crystal  space group  case  experiment  method  remark  result
MnAg2Cl5  P1  -  -  HSE06  -  calculated largest gap near EF 1.629 eV; calculated E_LUMO − E_HOMO 1.629 eV; largest on-site spin moment 3.772 μ_B
pyrite-type SnO2  -  Ca_Sn center, sublattice concentration 1/16  undoped SnO2 (P42/mnm): band gap 3.6 eV (bulk)  DD-RSH-CAM  doubtful: the run may have ended in a false, metastable or unconverged electronic or spin state  calculated largest gap near EF 1.735 eV; calculated E_LUMO − E_HOMO 0.000 eV; largest on-site spin moment 0.315 μ_B
CsAlTe2  I4/mcm  Ge substituting for Al, 1 in 8  -  HSE06  -  calculated largest gap near EF 0.984 eV; calculated E_LUMO − E_HOMO 0.581 eV; total magnetic moment per cell 1 μ_B; largest on-site spin moment 0.133 μ_B
CdZnTe2  R3m  Ga substituting for Zn, under -3% of biaxial strain in the (0001) plane ({111} on the underlying cubic axes), 1 in 7  -  LDA  -  calculated largest gap near EF 0.224 eV; calculated E_LUMO − E_HOMO 0.000 eV